At the TPSS level, orthorhombic Sr4Zr4O11 (space group Amm2) (remark: doubtful: the gap is so narrow that the bands may be inverted) shows an electron effective mass m* of 0.63 m0. At the PET-MAD-S 1.6 (machine-learned potential) level, tetragonal Hg2Cd2S2TeSe (space group P4/mmm) shows an E_f of -0.3 eV atom⁻¹. According to r2SCAN, orthorhombic Cd2Pb3S3Se2 (space group Imm2) has an E_f of -0.5 eV atom⁻¹. At the r2SCAN level, tetragonal HfZr2Ag3 (space group I4/mmm) shows a computed band gap of 0.0 eV. At the LDA level, trigonal TiNbNi2Cu2 (space group P-3m1) shows a DOS within ~0.2 eV of EF of 0.977 states/eV per atom. According to PBEsol, orthorhombic PbTaNO2 (space group Imma) (using the BaTaNO2 cell parameters) has an orientationally averaged effective hole mass (harmonic average) of 0.327 m0. According to r2SCAN+rVV10, monoclinic SnS2 (stannic sulfide) (space group P2_1/c) has a density ρ of 3.409 g/cm³, an average nearest-neighbor distance of 2.404 Å, an a of 7.192 Å, a cell length b of 17.32 Å, a cell length c of 11.44 Å and an angle between the a and c axes of the conventional cell of 91.61 deg. In experiments on SnS2 (α), the density is 4.5 g/cm³. At the HSE06 level, hexagonal Nb6FeBi2 (space group P-62m) (biaxially strained by -1.5% in the (11-20) plane) shows a DOS within ~0.2 eV of EF of 0.552 states/eV per atom. At the PBEsol level, tetragonal Mg2Sc2Co (space group I4/mmm) (P = 2 GPa) shows an a of 3.105 Å, a cell length c of 19.55 Å, a density ρ of 3.479 g/cm³, an average nearest-neighbor distance of 2.820 Å, a d_min(Sc–first shell) of 2.656 Å and a first-shell Sc bond distance (max.) of 3.197 Å. At the SevenNet-l3i5 (machine-learned potential) level, rhombohedral LiScTi2O6 (space group R3) shows a C44 of 34.93 GPa, an isotropic Poisson ratio (VRH) of 0.336, a vL (polycrystal) of 7.086 km/s, a speed of sound (shear waves, polycrystal) of 3.520 km/s and a Debye temperature from elastic constants of 532.6 K. At the HSE03 level, trigonal Ti4W5 (space group P-3m1) (biaxially strained by +2% in the (10-10) plane) shows a DOS within ~0.2 eV of EF of 1.050 states/eV per atom, a strain energy per atom of 11.68 meV atom⁻¹ and an average in-plane stress (tensile positive) of 5.348 GPa. According to HLE16, C2H6N10S2 (space group P-1) (-0.5% biaxial strain in the (001) plane) has a computed minimum direct band gap of 2.582 eV. According to HSE06, tetragonal Gd6Cu2ZnAg3 (space group I4mm) has a computed band gap of 0.0 eV. According to PBEsol, MnFePt2Ni4 (space group Pmm2) (+1.6% biaxial strain in the (001) plane) has a first-shell Ni bond distance (max.) of 2.660 Å and a lattice strain perpendicular to the (001) planes of -1.874 %. According to EAM (force field), Ti2WCo6Ni3 (space group R3m) has a G_VRH of 33.13 GPa, a VRH-averaged elastic modulus E of 92.90 GPa, a C11 of 208.0 GPa, a C12 of 174.0 GPa, a C13 of 94.68 GPa and a C33 of 282.1 GPa. At the r2SCAN level, trigonal Co2Ni7 (space group P-31m) (remark: doubtful: it includes the strain energy of another functional's geometry) shows an E_f of 0.0 eV atom⁻¹.